Computed values

Task: estimate the PBE result for Rb₂S₃ (rubidium trisulfide) [Cmc2₁].
Answer: magnetic moment 0.0 μB/atom

Q: What does PBE give for Ni2FeGa [Fm-3m]?
A: The formation energy is -0.2 eV/atom.